DFT results

According to r2SCAN, La3O2N (Fddd, #70) has a La 5d electron count per atom (filled states) of 1.6, an occupied La 5d band centre relative to E_F of -3.11 eV, a La 4f electron count per atom (filled states) of 0.2, an occupied La 4f band centre relative to E_F of -2.99 eV, an O 2p electron count per atom (filled states) of 4.8 and an occupied O 2p band centre relative to E_F of -5.11 eV.
According to r2SCAN, AgNb(PO4)2 (C2/m, #12) has a ΔE_hull of 16 meV per atom, an E_coh of 5.50 eV atom⁻¹ and a crystal density of 3.59 g/cm3.
According to r²SCAN+rVV10, BaS2F10 (C2/c, #15) has a pressure derivative of the band gap of -46.6 meV/GPa, a calculated volume deformation potential of the band gap a_V of 0.77 eV, a calculated hydrostatic deformation potential of the lowest direct gap (dE/d ln V) of 0.62 eV and a bulk modulus of elasticity of 16.5 GPa.
At the r2SCAN level, HfTi2IrAu2Al3 (Amm2) shows a 400–700 nm absorption cross section per volume of a sphere in water in the small-particle limit of 15 μm²/μm³ and a 700–1350 nm absorption cross section per volume of a sphere in water in the small-particle limit of 4.4 μm²/μm³.